Calculated properties

Compound & Space group & System & Method & Remark & b(⁹¹Zr) (axial hf coupling, A∥ = a + 2b) [MHz] \\
\hline
monoclinic ZrO$_{2}$ & P2$_{1}$/c & scandium–carbon defect pair (ScZr–CO), charge +1, spin 1, on the O site with 3 Zr at a mean 2.09 Å, about C1 symmetry, nucleus: Zr with 6 O at 2.10 to 2.23 Å and 1 C at 2.37 Å, 2.37 Å from the atom with the most spin & DD-PBE0 on HSE06 geometries & the isotropic part lacks core polarization & -6.03 \\